At the r²SCAN level, the Σ3 (111)[1-10] symmetric tilt grain boundary (coherent twin) in fcc Cu shows a minimum Cu–Cu separation of 2.53 angstrom.
According to HSE06 on r2SCAN geometries, a Zn atom (bonded to 4 O; 3.45 Å from the defect) at an O vacancy (charge 0; the missing O was bonded to 1 Ga and 3 Zn; nearest metals Zn at 1.7 Å, Ga at 1.8 Å, Zn at 2.2 Å, Zn at 3.3 Å and Zn at 3.5 Å) in low-density non-crystalline InGaZnO4 (mass density 5.53 g/cm³) (remark: such values missed their lab check; a learned potential made the glass; the sign means little, as η is near 1) has a ⁶⁷Zn quadrupole coupling constant (C_Q) of -27.1 MHz.
According to binary-encounter-Bethe (BEB) theory on Hartree-Fock orbitals with an ωB97M-V threshold, gaseous Si(CF3)2 (name: bis(trifluoromethyl)silicon) (remark: not checked against measurements) has an electron-impact total ionization cross section (TICS) at 12 eV of 0.212 Å², an electron-impact total ionization cross section (TICS) at 15 eV of 0.666 Å², an electron-impact total ionization cross section (TICS) at 20 eV of 1.63 Å², an electron-impact total ionization cross section (TICS) at 30 eV of 4.74 Å², an electron-impact total ionization cross section (TICS) at 50 eV of 8.45 Å² and an electron-impact total ionization cross section (TICS) at 70 eV of 10.1 Å².
At the harmonic transition-state theory on RPBE//rev-vdW-DF2 level, Rh(C2H5)Cl2* + H* → RhCl2* + C2H6* on Rh(111) shows a log10 of the forward rate constant in site⁻¹ s⁻¹ at 200 °C and unit coverages of 6.1, a log10 of the forward rate constant in site⁻¹ s⁻¹ at 300 °C and unit coverages of 7.4, a log10 of the forward rate constant in site⁻¹ s⁻¹ at 400 °C and unit coverages of 8.3 and a 300 °C reverse rate constant per site at unit coverages, log10(k/s⁻¹) of 3.7.
According to r2SCAN+rVV10, the band of the skeletal bend at Si bonded to two C, N and O (the lower in wavenumber of 2 such; 2 modes per cell) at the reacting site after the step O-H* + SiMe2(NMe2)2 → O-SiMe2(NMe2)* + HNMe2 on OH-covered monoclinic HfO2(-111) (2.3 terminal OH nm⁻², 2.3 bridging OH nm⁻²) (1.3 nm² per periodic cell) (remark: such values missed their lab check in r2SCAN+rVV10; the product may have lower forms; less sure, as it couples to atoms that were held) has a lowest harmonic frequency in the band of 359 cm-1 and a max. harmonic freq. in the band of 379 cm-1.
According to PBE0-D3(BJ)//ωB97X-D3(BJ), the gas-phase dissociative ionization e⁻ + WO2(OH)(OtBu) → WO2(OH)⁺ + OtBu + 2 e⁻ (remark: not checked against measurements) has an E_th (thermochemical, 0 K) of 13.86 eV.
At the optB86b-vdW on r2SCAN geometries level, Ge on Ta's site in TaSi2 (space group P6222) (rich limits set by the pure elements or spontaneous vacancies, ignoring other compounds) (remark: not checked against measurements) shows a solution energy of Ge under Ta-rich conditions, relative to bulk Ge of 4.57 eV and a solution energy of Ge under Si-rich conditions, relative to bulk Ge of 3.21 eV.
According to transition-state theory on optB88-vdW//r2SCAN+rVV10, the reaction HfCl4 → HfCl3* + Cl* at a full inhibitor layer of bis(dimethylamino)dimethylsilane (bound by SiMe2(NMe2)2 → SiC6H17N2* + ½ H2; 1.9 per nm²), less one molecule per cell, on bare ruthenium(0001) (1.57 nm² periodic slab, gas held at 10 Pa) (remark: not checked against measurements; with estimated vibrations) has an E_a(from adsorbed state, 250 °C) in the Arrhenius rate law of 0.31 eV, a lg(k/s⁻¹) for the reaction starting from the adsorbed state, 250 °C of 10.2, a log10 k_r (reverse reaction, k_r in s⁻¹) at 250 °C of 11.7 and a lg(r_f / s⁻¹) per site, reverse reaction excluded, T = 250 °C of 4.1.
According to r²SCAN, an O atom (of a hydroxyl; neighbours Zn at 2.00 Å (which has 4 O), Zn at 2.11 Å (4 O), Zn at 2.14 Å (4 O); H at 0.972 Å; 0.97 Å from the defect) at interstitial H (charge +1; as a hydroxyl; nearest metals Zn at 2.4 Å, Zn at 2.5 Å, Zn at 2.5 Å, Zn at 2.6 Å and Zn at 2.6 Å) in Ga-Zn-O in the amorphous phase (Ga:Zn at. ratio 1:5) (remark: such values missed their lab check; a learned potential made the glass) has a NQCC C_Q for ¹⁷O of -6.54 MHz and an electric field gradient asymmetry parameter of 0.12.
At the r2SCAN+rVV10 level, the band of the antisymmetric Si-H stretch of SiH2 bonded to Si (one mode per cell) at the reacting site after the step Si2H6(g) → Si2H5* + H* (at the two atoms of one dimer (bare Si and bare Si)) on clean Si0.75Ge0.25(001)-2×1 (2.4 nm² per periodic cell) (remark: not checked against measurements; this method's intensities are noisy on Si and Ge, and weak ones by twofold or more; the product may have lower forms) shows an IR intensity per cell with the field normal to the surface of 41 km/mol.
According to ωB97M-V//ωB97X-D3(BJ), the gas-phase dissociative ionization e⁻ + TiCpMe2 → TiCpMe + CH3⁺ + 2 e⁻ (remark: not checked against measurements) has an E_th (thermochemical, 0 K) of 12.22 eV.
At the r2SCAN+rVV10 level, the reaction O(surface) + 1/2 S2(g) → S(surface) + 1/2 O2(g) on initially clean monoclinic ZrO2(-111) with 3.0 O atoms per nm² replaced by S (1.33 nm² slab cell) (remark: not checked against measurements) shows an average reaction energy from zero to this coverage of 1.50 eV.
According to ωB97M-V//ωB97X-D3(BJ), the gas-phase EI fragmentation pathway Rh(NH2)3 + e⁻ → [Rh(NH2)2]⁺ + NH2 + 2e⁻ (remark: not checked against measurements; a ground state's spin is unsure; spin-contaminated) has an E_th (thermochemical, 0 K) of 10.48 eV.
At the r²SCAN level, an O atom (bonded to 3 Ga; to 4 Ga without the defect; 3.00 Å from the defect) at an O vacancy (charge 0; the missing O was bonded to 3 Ga; nearest metals Ga at 1.6 Å, Ga at 1.6 Å, Ga at 3.0 Å, Ga at 3.1 Å and Ga at 3.8 Å) in amorphous Ga2O3 (remark: not checked against measurements; a learned potential made the glass; with the core hole its sign may differ) shows an O 1s BE shift (initial state only) vs. mean O BE of the defect-free film of -0.17 eV and a change in the atom's initial-state O 1s binding energy on introducing the defect of -0.25 eV.
At the harmonic transition-state theory on RPBE//rev-vdW-DF2 level, Al(C2H5)2Br* → Al(C2H5)Br* + C2H5* on Al-terminated Al3Ti(110) (remark: no saddle, as the path falls straight to the products; a reactant or product has no intact minimum) shows a 300 °C reverse rate constant per site at unit coverages, log10(k/s⁻¹) of 8.9.
According to HISS, interstitial N in alpha-quartz SiO2 (space group P3221) (net spin 1 μB at charge -2 and 0 μB at charge -3, in a metastable form at charge -2) (remark: one charge is never the lowest (negative U); an unsure charge correction; such values missed their lab check) has an E(q = -2, R_eq of q = -3) − E(q = -2, R_eq of q = -2) of 2.04 eV and an E(q = -3, R_eq of q = -2) − E(q = -3, R_eq of q = -3) of 2.58 eV.